1. ordered Hf₀.₅Zr₀.₅S₂ in P2/m, monoclinic, ε_biax = -1% in the (100) plane: WC (remark: doubtful) electron band mass 0.48 m₀
2. InScZnO₄ in R3m, rhombohedral, ε_biax = -0.8% in the (112̄0) plane: PBEsol electron band mass 0.26 m₀
3. ordered Ga₀.₅Al₀.₅N in P3m1, trigonal, ε_biax = -0.5% in the (0001) plane: PBE electron band mass 0.25 m₀
4. GaAl₂As₂P in Cm, monoclinic, uniaxially strained by +1.2% along [100]: PBE electron band mass 0.35 m₀
5. LiBiO2 in R-3m: PBEsol electron band mass 0.37 m₀
6. MgSn₅O₆ in P4mm, tetragonal, ε_biax = -1.5% in the (001) plane: vdW-DF-cx (remark: doubtful: the gap is so narrow that the bands may be inverted) electron band mass 0.37 m₀
7. PbSb2O6 in P-31m, +1.6% biaxial strain in the (10-10) plane: PBEsol electron band mass 0.39 m₀
8. ScIn2AlN4 in P4mm, +2.4% uniaxial strain along [110]: MS2 electron band mass 0.13 m₀
9. Al₃SbAs₂ in Imm2, orthorhombic: LDA electron band mass 0.33 m₀
10. BaGeF₄ in P4/nmm, tetragonal: LDA electron band mass 0.68 m₀
11. TaO₂Br in P4/mmm, tetragonal: revPBE (remark: doubtful) electron band mass 0.41 m₀
12. HfWO5 in I4mm: r2SCAN+rVV10 electron band mass 0.48 m₀